{"compound": "monoclinic HfO2", "space_group": "P21/c", "system": "Si on Hf's site next to Zr on Hf's site, charge +1, spin 1/2, about C1 symmetry, nucleus: O with 1 Si at 1.78 Å, 1 Hf at 2.39 Å and 1 Zr at 2.52 Å, 2.18 Å from the atom with the most spin", "method": "HSE06", "isotropic ¹⁷O HFCC [MHz]": -61.6, "uniaxial hyperfine constant b of the oxygen-17 nucleus (A∥ = a + 2b) [MHz]": -73.5, "¹⁷O quadrupole coupling constant [MHz]": 7.42, "EFG asymmetry parameter η": 0.59, "atomic spin population (Voronoi partitioning) [electrons]": 0.454, "integrated s spin density inside the atomic PAW sphere [electrons]": 0.011}
{"compound": "vacuum-separated ZrO2 (-111) slab containing 6 cation layers and constructed from the monoclinic structure (space group P21/c)", "system": "clean film with 1 Zn on the Zr sublattice and 1 O vacancy per cell (A = 44 Å²), Zn in the center layers", "method": "r²SCAN+rVV10", "remark": "not checked against measurements", "E_sol (wurtzite ZnO consumed, monoclinic ZrO2 released) [eV per Zn]": 2.262, "magnitude of the dopant-induced change in the vacuum potential step across the slab [eV]": 0.40}